ordered Ga0.2Al0.8Sb (R3m) by AM05 (remark: doubtful: it includes the strain energy of another functional's geometry) -> formation energy -0.09 eV per atom
Al2B4N3P3 (C222) by PET-OMAD-S (machine-learned potential) -> formation energy -0.46 eV per atom
As6CuPdZr4 (I-42m) by LDA (remark: doubtful: it includes the strain energy of another functional's geometry) -> formation energy -0.82 eV per atom
BGaPSb (I2_12_12_1) by LDA -> formation energy 0.03 eV per atom
CaLaP4Ru4 (Cmmm) by PET-OMat-S (machine-learned potential) -> formation energy -0.98 eV per atom
F4N2V (P-1) by LDA (remark: doubtful: it includes the strain energy of another functional's geometry) -> formation energy -2.06 eV per atom
Cs4H4SSe2Te (Cm) by PET-OMat-S+D3(BJ) (machine-learned potential) -> formation energy -0.73 eV per atom
MgNiO2 (I41/amd) by PBEsol (remark: not the ground state) -> formation energy -1.66 eV per atom
Au3Zn (Pm-3m) by PET-OMAD-S (machine-learned potential) -> formation energy -0.15 eV per atom
Rb2SrCdCl6 (Fm-3m) by PBEsol+D3(BJ) -> formation energy -1.97 eV per atom
CoIrMnSn (Pmmm) by r2SCAN (remark: doubtful: it relaxed to a cell whose proportions differ from the given one's by over 8%) -> formation energy -0.18 eV per atom
L12 InPt3 by RPA@r2SCAN -> formation energy -0.45 eV per atom